Simulation summary

[r2SCAN+rVV10//rev-vdW-DF2] CH2 adsorbed on Al/Rh-terminated RhAl(110) precovered with 5.9 Al(CH3) per nm², 1.01 nm² cell (remark: the same calculation in rev-vdW-DF2 missed its lab check on clean surfaces): E_form using CH4 gas and H2 gas as references = 2.02 eV, change in adsorption energy relative to the clean surface (positive = weaker binding) = 0.69 eV
[TASK] vacant Si site near the SiO2/Si(001) interface (structural model 2), 2.7 Å deep in Si, measured from interface 1 (remark: one site in one model; shallow levels aren't counted; includes a wider rearrangement of the stack): q(E_F = E_VBM), Si = 0.00 e, stable charge state at the Si CBM = -1 e
[HSE] monoclinic HfO2 [P21/c], C on O's site next to La on Hf's site, on the O site with 4 Hf neighbours at a mean 2.20 Å, net spin 0 μB at charge -1 and 1 μB at charge -2, in a metastable form at charge -2 (remark: a lower electronic state was found; other motions may carry the capture; the host also self-traps holes; from an extrapolated curve; such barriers missed their lab check, and real ones can be far lower): hole capture barrier from Marcus theory (initial charge state -2) = 0.27 eV
[r2SCAN ΔSCF on r2SCAN+rVV10 geometries] amorphous Si3N4 terminated with 4.3 F and 4.3 NH per nm², N atom (bonded to 2 C, and to Si of the surface) of intact adsorbed pyridine, at a coverage of 0.86/nm² (remark: its lab check passed, but had no case like this; one small patch, and a learned potential made the glass; the surface is metastable, as it has a lower form; less sure, as electrons probably drifted into a level that the hole pulls down): BE(N 1s) relative to E_vac of the surface prior to adsorption (single-line experimental calibration) = 405.75 eV, N 1s binding energy shift relative to the substrate peak = 2.94 eV, final-state contribution to the N 1s core-level shift relative to the substrate peak = 0.26 eV
[HSE] 4H-silicon carbide, Si-on-C antisite neighboring interstitial F, at the k site of the C sublattice, magnetization 1 μB (charge state +2) and 0 μB (charge state +1), metastable geometry in charge state +2 (remark: one charge is never the lowest (negative U); such values missed their lab check): energy released on relaxing charge state +2 from the equilibrium geometry of charge state +1 to its own = 0.36 eV, electron–phonon coupling strength (Huang–Rhys factor) in charge state +2, from the geometry of charge state +1 = 8.0, effective vibrational energy ħΩ of the charge +2 state along the +2/+1 configuration coordinate = 37 meV, energy released on relaxing charge state +1 from the equilibrium geometry of charge state +2 to its own = 0.41 eV, electron–phonon coupling strength (Huang–Rhys factor) in charge state +1, from the geometry of charge state +2 = 8.7, effective vibrational energy ħΩ of the charge +1 state along the +2/+1 configuration coordinate = 41 meV
[HISS] alpha-Al2O3 [R-3c], interstitial Cu, net spin 0 μB at charge +1 and 1 μB at charge 0 (remark: one charge is never the lowest (negative U); this method missed its lab check): (0/+) donor level above the valence band = 8.53 eV, (0/+) donor level below the conduction band = 0.92 eV
[transition-state theory on PBEsol] a single Ti adatom at a B step (with a triangular microfacet) of Ru(0001) (remark: the same calculation in r2SCAN+rVV10 missed its lab check on barriers): Γ_hop per path for step descent at 25 °C = 0.022 s⁻¹, Γ_hop per path for step descent at 100 °C = 16 s⁻¹, Γ_hop per path for step descent at 250 °C = 28000 s⁻¹, Γ_hop per path for step descent at 400 °C = 1.7e+06 s⁻¹
[HSE06 on r2SCAN+rVV10 geometries] Sn-doped polar orthorhombic HfO2 (Pca2₁) with Sn on 6.25% of cation sites, (111) layer under equibiaxial strain of -2%, one Hf30Sn2O64 special quasi-random cell, domain-wall-free switching through Pbcm with oxygen displaced across the cation layers: calculated band-gap energy (at the transition state) = 5.63 eV
[r²SCAN] amorphous phase of InGaZnO4 (3 K/ps quench), O atom (bonded to 1 In, 1 Ga and 1 Zn; 2.91 Å from the defect) at an O vacancy holding one H (charge -1; as H on metal; the missing O was bonded to 1 In, 1 Ga and 1 Zn; nearest metals Zn at 1.7 Å, In at 2.0 Å, Ga at 2.6 Å, Ga at 3.4 Å and Ga at 3.6 Å) (remark: such values missed their lab check; a learned potential made the glass; metals trap two of the electrons, and in HSE06 such forms are almost never as stable as charge +1): electric quadrupole coupling constant C_Q of the O-17 nucleus = 5.25 MHz, electric-field-gradient (EFG) asymmetry η = 0.20
[HISS] rock-salt magnesium oxide, Ga-on-Mg substitution, total magnetic moment 0 μB for q = +1 and 1 μB for q = 0 (remark: one charge is never the lowest (negative U); this method missed its lab check): (0/+) donor level above the valence band = 6.82 eV, (0/+) donor level below the conduction band = 0.99 eV
[r²SCAN] amorphous Ga-Zn-O with Ga:Zn = 1:5, O atom (bonded to 1 Ga and 3 Zn; 2.72 Å from the defect) at an O vacancy (charge 0; the missing O was bonded to 2 Ga and 1 Zn; nearest metals Ga at 1.6 Å, Ga at 1.8 Å, Zn at 2.5 Å, Zn at 3.0 Å and Zn at 3.4 Å) (remark: such values missed their lab check; a learned potential made the glass): electric quadrupole coupling constant C_Q of the O-17 nucleus = -0.61 MHz, electric-field-gradient (EFG) asymmetry η = 0.88
[r²SCAN] amorphous phase of In-Ga-Zn-O with 1:3:6 cation stoichiometry, O atom (bonded to 1 Ga and 2 Zn at 1.85 to 1.96 Å), defect-free, melt-quenched sample 5 (remark: such values missed their lab check; a learned potential made the glass): electric quadrupole coupling constant C_Q of the O-17 nucleus = 4.78 MHz, electric-field-gradient (EFG) asymmetry η = 0.68
[optB86b-vdW on r2SCAN geometries] ScAl [Pm-3m], Sn-on-Al substitution (remark: not checked against measurements): dissolution energy of Sn with elemental bulk Sn and Al as reference states = 0.10 eV
[r²SCAN] argutite (germanium dioxide), Hg-on-Ge substitution, total magnetic moment 2 μB for q = 0 and 1 μB for q = -1 (remark: from an extrapolated curve; such barriers missed their lab check, and real ones can be far lower): ΔE_b for electron capture, q = 0 (classical, from potential energy curves along the configuration coordinate) = 0.15 eV
[r²SCAN] amorphous phase of In-Ga-Zn-O with 2:3:1 cation stoichiometry, Ga atom (bonded to 4 O; 3.94 Å from the defect) at an O vacancy with one H 2.9 Å away (charge -1; as H on metal; the missing O was bonded to 2 In and 2 Ga; the metals nearest to the vacant site are Zn at 0.9 Å, In at 2.2 Å, In at 2.4 Å, Ga at 2.6 Å and Zn at 3.4 Å) (remark: such values missed their lab check; a learned potential made the glass; metals trap two of the electrons, and in HSE06 such forms are almost never as stable as charge +1; the sign means little, as η is near 1): C_Q (e²qQ/h) of ⁷¹Ga = -11.9 MHz, electric-field-gradient (EFG) asymmetry η = 0.90
[HSE06 on r2SCAN geometries] amorphous In-Ga-O with In:Ga = 3:1, Ga atom (bonded to 4 O; 2.73 Å from the defect) at interstitial H (charge -1; as a hydroxyl; nearest metals Ga at 2.7 Å, Ga at 2.7 Å, In at 2.8 Å, In at 2.8 Å and Ga at 3.2 Å) (remark: such values missed their lab check; a learned potential made the glass; metals trap two of the electrons, and in HSE06 such forms are almost never as stable as charge +1; includes a lasting rearrangement of the glass): C_Q (e²qQ/h) of ⁷¹Ga = -13.1 MHz
[PBEsol + Landauer transport] Mo at the Σ9 (114)[1-10] symmetric tilt grain boundary in fcc Rh, Rh-site substitution, solute areal density 0.82 nm⁻² (remark: the same calculation in r2SCAN missed its lab check on pure metals' clean boundaries; may not be converged): added area-specific resistance vs. the undoped boundary = 0.020 fΩ m², area-normalized resistance = 0.438 fΩ m², electron reflection coefficient R (mean) = 50.8 %, Landauer–Büttiker conductance per unit area = 1.159 ×10¹⁵ S/m²
[rev-vdW-DF2] Co(CH2CHCH2)(CO)3_ads on cobalt (0001) (remark: a ligand is bound by another atom than usual): longest Co–C bond in the adsorbed species = 2.03 angstrom
[r²SCAN] Pd2Si [P-62m], B trapped at a vacancy of Pd, the lowest of the inequivalent Pd sites, B next to 2 Si and 4 Pd: partial charge on boron from Bader analysis = -0.56 e, QTAIM atomic basin volume of B = 10.8 Å^3
[ωB97M-V/SMD//B3LYP-D4] aqueous-phase OH⁻ attack cleaving the Hf–N linkage of the HfF3-NHHf(OH)3 cluster representing an oxidized hafnium nitride surface, hydrolysis in 1 M etchant with 3 extra explicit solvent waters (remark: this method missed its lab check; includes the metal's uptake of water; the metal may hold too few waters; forms with a further bridge, which can be much lower, were left out): ΔG of the reactant complex vs. separated reactants (25 °C) = -260.6 kJ mol⁻¹, ΔG‡ (Hf–N cleavage, 25 °C, vs. separated reactants) = -175.4 kJ mol⁻¹, ΔG of the product complex vs. separated reactants (25 °C) = -271.7 kJ mol⁻¹
[r²SCAN] amorphous phase of In-Ga-Zn-O with 1:3:2 cation stoichiometry, 13 O atoms (those within 4 Å of the defect) at interstitial H (charge -1; as H on metal; nearest metals Ga at 1.6 Å, Zn at 2.3 Å, Zn at 2.4 Å, Ga at 2.7 Å and Zn at 3.1 Å) (remark: not checked against measurements; a learned potential made the glass; usually not the lowest form at this charge; without the cell's charged background, about 0.2 eV higher per unit of positive charge): average O 1s XPS binding-energy shift (initial-state approximation, referenced to the same atoms without the defect) = -0.15 eV
[r2SCAN-D4/SMD//B3LYP-D4 with 12 explicit outer waters] the aqueous equilibrium [Pd(H2O)4]²⁺ + Br⁻ ⇌ [PdBr(H2O)3]⁺ + H2O (remark: the same calculation in ωB97M-V/SMD missed its lab check; the method's mean absolute error on like measurements is 2.9 log units; a structure keeps a stray imaginary mode): common logarithm of the equilibrium binding constant at 25 °C = 6.0
[HSE06-D3(BJ)//r2SCAN+rVV10] GaAs(110) with one OH on each top Ga and one H on each top As, etch step *Ga + *AsH + HF(g) + NH3(g) → *Ga-F + *AsH-H + NH3(g) (HF splitting its H-F bond over Ga and AsH, with NH3 as the proton's relay), cell area 1.35 nm² (remark: not checked against measurements; the surface is metastable, as it has a lower form): E_coads of both molecules before reaction (negative if bound) = -1.47 eV
[r²SCAN] CoSi2 [Fm-3m], fluorite-type structure, under a constant hydrostatic tension of 2 GPa, in shear on (001) along [110], other stresses relaxed, stress and strain counted from the hydrostatic state (remark: the structure may change to another form before the highest stress; past the first instability in r2SCAN): min. Co-Si distance at max. stress (neighbors defined at zero strain) = 2.19 angstrom, d_max(Co–Si) at peak stress over pairs that are neighbors at zero strain = 2.68 angstrom, shortest interatomic distance d(Si–Si) at the highest stress for pairs that were neighbours before straining = 2.42 angstrom, longest Si–Si bond length at peak stress (bonds as defined in the unstrained crystal) = 3.05 angstrom
[r2SCAN ΔSCF on r2SCAN+rVV10 geometries] a-SiO2 functionalized with OH at 4.1 groups/nm², Cl atom (in a molecule with no bond to the surface; bonded to W; one of 6 alike) of intact adsorbed WCl6, at a coverage of 0.69/nm² (remark: not checked against measurements; one small patch, and a learned potential made the glass; the surface is metastable, as it has a lower form): initial-state component of the Cl 2p3/2 binding energy shift with respect to Cl bound to W in gaseous WCl6 = 0.29 eV
[DD-PBE0 on HSE06 geometries] wurtzite gallium nitride, Fe-on-Ga substitution neighboring the N self-interstitial, charge +1, spin 5/2, about C1 symmetry, nucleus: Ga with 4 N at 1.89 to 2.09 Å, 3.48 Å from the atom with the most spin (remark: a state with opposed spins is lower; not HSE06's ground state; the isotropic part lacks core polarization): isotropic hf interaction constant a of ⁶⁹Ga = 11.3 MHz, Ga-69 dipolar hyperfine constant A_dip (A∥ = A_iso + 2A_dip) = 3.02 MHz
[HSE06//r2SCAN+rVV10] one Ti adatom on monolayer WS2 stretched biaxially by 1.5% (remark: the same calculation in r2SCAN+rVV10 missed its lab check on barriers): activation energy for adatom hopping along the easiest direction = 0.439 eV
[r2SCAN + Landauer transport] Cu at the Σ19 (331)[1-10] symmetric tilt grain boundary in fcc Al, interstitial segregant, 1.15 atoms/nm² of boundary (remark: this method missed its lab check on pure metals' clean boundaries; may not be converged): added area-specific resistance vs. the undoped boundary = 0.022 fΩ m², area-normalized resistance = 0.395 fΩ m², electron reflection coefficient R (mean) = 35.2 %, Landauer–Büttiker conductance per unit area = 0.8909 ×10¹⁵ S/m²
[HSE] beta-gallium oxide [C2/m], Hf-on-Ga substitution neighboring a Li-on-Ga substitution, charge 0, spin 1/2, on the Ga site with 6 O at a mean 2.00 Å and the Ga site with 6 O at a mean 2.00 Å, about C1 symmetry, nucleus: Li with 6 O at 1.98 to 2.15 Å, part of the defect, 2.13 Å from the atom with the most spin: A(⁷Li) principal value (smallest in magnitude) = 3.54 MHz, intermediate-magnitude principal value of the ⁷Li hyperfine tensor = -3.89 MHz, largest-magnitude principal value of the ⁷Li hyperfine tensor = -4.47 MHz
[HSE06 on r2SCAN geometries] amorphous In-Ga-O with In:Ga = 1:1, O atom (bonded to 1 In and 2 Ga; 1.63 Å from the defect) at interstitial H (charge -1; as a hydroxyl; nearest metals Ga at 2.3 Å, Ga at 2.6 Å, In at 2.6 Å, Ga at 2.6 Å and In at 2.7 Å) (remark: such values missed their lab check; a learned potential made the glass; metals trap two of the electrons, and in HSE06 such forms are almost never as stable as charge +1; includes a lasting rearrangement of the glass): electric quadrupole coupling constant C_Q of the O-17 nucleus = 3.24 MHz
[r2SCAN on r2SCAN+rVV10 geometries] GeSe2 (amorphous), one CH4 molecule (remark: not checked against measurements; a learned potential made the glass; in some cells the gas only turns or shifts at the saddle, or the barrier is only a lower bound for its path, or a lower path may be missing, or counted from a lower form of the glass): median migration energy E_m of 5 model cells (deepest site to the peak of the lowest-barrier path across the glass) = 1.06 eV
[HSE06-D3(BJ)//r2SCAN+rVV10] NH2/H-terminated AlN(10-10) (one NH2 per surface Al, one H per surface N), reaction N-AlMe2* + H → N-AlMe(CH2)* + H2 (hydrogen abstraction by a radical; following N-H* + AlMe3 → N-AlMe2* + CH4; the grafted Al is bonded to one N and one NH2 of the surface), simulation cell of area 0.93 nm² (remark: not checked against measurements): adsorption energy E_ads of the reactant (negative = exothermic) = -0.13 eV